Simulation summary

| Compound | Space group | System | Theory | Remark | Result | expt. |
|---|---|---|---|---|---|---|
| SnSi$_{2}$As$_{3}$ | C2/m | - | optB86b-vdW | - | ΔE$_{f}$ -0.02 eV per atom | - |
| SrLaAlO$_{4}$ | I4mm | - | DFT-r2SCAN | - | net magnetization 0.00 μB per atom | - |
| NdCoH$_{6}$ | R$\bar{3}$m | - | DFT-HSE06 | 4f levels left out | theoretical E$_{gap}$ 2.70 eV | - |
| SmBi2O4Br | P4/mmm | - | DFT-r2SCAN | - | crystal density 8.27 g/cm3; energy relative to competing phases -89 meV/atom | - |
| austenite (Fe) | - | (111) surface plane | RPBE | - | E$_{ad}$ of O using RPBE -0.90 eV | - |
| CuAl$_{2}$AsSe$_{2}$ | I$\bar{4}$m2 | - | DFT-r2SCAN | - | ε$_{elec}$ from r2SCAN 7.34 | - |
| Nb$_{3}$B$_{3}$C(101) surface | Cmcm | - | DFT-r2SCAN | - | specific surface energy 2.38 J/m² | - |
| AgZn$_{2}$GaS$_{4}$(103) surface | I$\bar{4}$ | - | DFT-r2SCAN | - | specific surface energy 0.56 J/m² | - |
| K$_{3}$Tl$_{3}$Bi$_{2}$ | Cmcm | - | r2SCAN+rVV10 | - | average volume per atom 36.8 Å^3/atom | - |
| Be$_{2}$Sn$_{2}$As$_{3}$P | C2 | element: Sn | DFT-r2SCAN | - | range of ¹¹⁹Sn Mössbauer isomer shifts across sites 0.00 mm/s; ΔE$_{Q}$(¹¹⁹Sn) 0.13 mm/s | - |
| K$_{2}$Mg$_{3}$SiP$_{4}$(010) surface | C222 | - | DFT-r2SCAN | - | VBM depth below vacuum 2.53 eV | - |
| Ti$_{8}$Si(40$\bar{3}$) surface | C2/m | - | DFT-PBEsol | - | specific surface energy 2.11 J/m² | - |
| Li$_{2}$Ga$_{3}$SbO$_{8}$ | P4$_{3}$32 | - | DFT-r2SCAN | - | STH binding energy 0.78 eV; hole polaron level depth (ε$_{pol}$ − E$_{VBM}$) 2.07 eV; O-centered hole polaron level depth 2.07 eV | - |
| PdSe(100) surface | P4$_{2}$/mbc | - | DFT-r2SCAN | - | VBM depth below vacuum 5.60 eV | - |
| Th2CN | R-3m | (10-14) surface | DFT-r2SCAN | - | electron work function 1.69 eV | - |
| LuZrCN | P4/mmm | neutral N vacancy (V$_{N}$), N-rich | DFT-r2SCAN | - | defect formation energy 3.61 eV | - |
| LuIn$_{7}$Ga$_{24}$O$_{48}$ | Cm | - | B3LYP | - | theoretical E$_{gap}$ 3.63 eV | - |
| Ba$_{2}$GeAs$_{2}$ | P2$_{1}$/c | H at an interstitial site (H$_{i}$) | the study of a defect (r2SCAN, against HSE06's band edges) | - | mid-gap defect formation energy in the most favourable chemical-potential limit 1.32 eV | - |
| Y$_{3}$Zn$_{3}$Al$_{2}$ | Cmcm | - | DFT-r2SCAN | - | incompressibility 73 GPa | - |
| InSb-I | - | - | r2SCAN+rVV10 | - | crystal density 5.65 g/cm3; energy relative to competing phases -185 meV/atom; cohesion energy 2.91 eV per atom | density 5.78 g/cm³ (cubic), cohesive energy 2.8 eV per atom (zincblende) |
| AlZr3N2 | P63/mmc | - | r2SCAN, from the Fermi surface | - | average plasma frequency 2.71 eV | - |
| Cu₂CdGeSeS₃ | Cm | - | DFT-r2SCAN | - | shear modulus 28 GPa; modulus of elasticity 75 GPa | - |
| Ti$_{15}$TaS$_{32}$ | R$\bar{3}$m | - | r2SCANh | - | crystal density 3.39 g/cm3; energy relative to competing phases 14 meV/atom | - |
| CrHf15N8 | Imm2 | - | DFT-r2SCAN | - | average volume per atom 15.1 Å^3/atom | - |
| Sr$_{2}$SiS$_{4}$ | P2$_{1}$/m | - | r2SCAN+rVV10 | - | equilibrium crystal shape (ECS) elongation 1.176; particle flatness (Wulff model) 1.07; surface area fraction of the dominant form on the equilibrium crystal shape 42 %; ⟨γ⟩_Wulff 0.48 J/m²; E$_{f}$ of a 5 nm nanoparticle -1.741 eV per atom; equilibrium crystal shape (ECS) sphericity Ψ 0.87 | - |
| CaGe$_{2}$B$_{2}$O$_{8}$ | Pnma | - | DFT-HSE06 | - | theoretical E$_{gap}$ 6.06 eV | - |
| Ga2TeSe2 | I41md | (110) surface | DFT-r2SCAN | may be polar | specific surface energy 0.58 J/m² | - |
| ScTi$_{3}$N$_{4}$ | Cmmm | - | DFT-r2SCAN | - | shear modulus 194 GPa; modulus of elasticity 472 GPa | - |
| Y$_{4}$Rh$_{9}$Si$_{5}$ | R$\bar{3}$m | - | DFT-r2SCAN | - | incompressibility 176 GPa | - |
| Ca3SbN | Pm-3m | (110) surface | DFT-r2SCAN | - | specific surface energy 1.01 J/m² | - |
| LiRhBi$_{2}$ | P$\bar{3}$m1 | - | DFT-r2SCAN | - | crystal density 9.67 g/cm3; energy relative to competing phases 42 meV/atom; cohesion energy 3.21 eV per atom; density of states at the Fermi energy 0.51 per eV per atom | - |
| Zn2O(SO4) | C2/m | - | r2SCAN+rVV10 | - | net magnetization 0.00 μB per atom | - |